When glassy B73N27 (2.450 g/cc) is calculated with r2SCAN+rVV10 (remark: a learned potential made the glass), the Cahill-Watson-Pohl minimum thermal conductivity at T = 300 K is 1.9 W m⁻¹ K⁻¹, the high-temperature k_min from the Cahill model is 3.9 W m⁻¹ K⁻¹, the P-wave velocity V_P is 12.4 km s⁻¹ and the shear wave velocity is 7.55 km s⁻¹.

When glassy 76SnO2·17In2O3·7WO3 is calculated with r2SCAN+rVV10 (remark: a learned potential made the glass), the Cahill-Watson-Pohl minimum thermal conductivity at T = 300 K is 0.91 W m⁻¹ K⁻¹, the high-temperature k_min from the Cahill model is 1.0 W m⁻¹ K⁻¹, the P-wave velocity V_P is 5.02 km s⁻¹ and the shear wave velocity is 2.50 km s⁻¹.